Computed values

Formula, Symmetry, System, measured, Method, Result
TaNb2B4, Immm, (112) surface, -, DFT (PBEsol), surface formation energy 3.03 J/m2
dhcp La, -, (10-12) surface plane, La (P63/mmc): work function = 3.3 eV (value at 0 K), r²SCAN+rVV10, electron work function 3.01 eV